CuMnSb [I-4m2, No. 119], substitutional Pb on the Sb site, 1 in every 8 substituted
functional: PBEsol
electronic density of states near the Fermi level (within about 0.4 eV): 0.400 states/eV per atom
electron spin polarization in an energy window around E_F: 1.15 %
net spin magnetic moment per cell: 0.114 Bohr magnetons
maximum site-projected spin moment: 3.788 Bohr magnetons

B1 InN
functional: PBE
electronic density of states near the Fermi level (within about 0.4 eV): 0.024 states/eV per atom

bcc Nb
functional: LAK
electronic density of states near the Fermi level (within about 0.4 eV): 1.401 states/eV per atom

Sr3Ca5 [I4/mmm, No. 139]
functional: r2SCAN+D3(BJ)
electronic density of states near the Fermi level (within about 0.4 eV): 1.134 states/eV per atom
Voigt–Reuss–Hill shear modulus: 7.21 GPa
Young's modulus (Voigt–Reuss–Hill average): 18.75 GPa
polycrystalline Poisson's ratio ν (Hill average): 0.300
longitudinal acoustic velocity (polycrystalline average): 3.508 km/s
transverse elastic wave velocity in the polycrystal: 1.875 km/s

Hf2Zr2WC5 [R-3m, No. 166], substitutional N on the C site (next to 6 Zr), 20% N-doped
functional: r2SCAN
electronic density of states near the Fermi level (within about 0.4 eV): 0.244 states/eV per atom

Ge2SSe3, neutral Se vacancy defect (site 1 of 3) in a sheet, 36-atom supercell
functional: PBE+D3
electronic density of states near the Fermi level (within about 0.4 eV): 0.211 states/eV per atom

LiPt3CdZn3 [P-4m2], neutral Zn vacancy (next to 4 Cd, 4 Pt and 4 Zn), 32-atom cell
functional: PBEsol
electronic density of states near the Fermi level (within about 0.4 eV): 0.341 states/eV per atom

Sn2Re2AsS7 [Cm], far pair
functional: PBE+D3(BJ)
electronic density of states near the Fermi level (within about 0.4 eV): 0.281 states/eV per atom

CoAu [P4/mmm, No. 123]
functional: LAK
electronic density of states near the Fermi level (within about 0.4 eV): 0.517 states/eV per atom
electron spin polarization in an energy window around E_F: -54.21 %
maximum site-projected spin moment: 2.118 Bohr magnetons

A15 Nb3Sn [Pm-3n], Zr substituting for Nb, 4.17% Zr
functional: PBEsol
remark: doubtful: the average over energy may be far from the value at the Fermi level itself, and can even change the other way
electronic density of states near the Fermi level (within about 0.4 eV): 1.163 states/eV per atom

δ-TiH2 [Fm-3m], Bi substituting for Ti, 1 in 8
functional: PBEsol
remark: doubtful: the average over energy may be far from the value at the Fermi level itself, and can even change the other way
electronic density of states near the Fermi level (within about 0.4 eV): 0.493 states/eV per atom

W2ReS5Se, two-dimensional crystal
functional: LDA
remark: doubtful
electronic density of states near the Fermi level (within about 0.4 eV): 0.393 states/eV per atom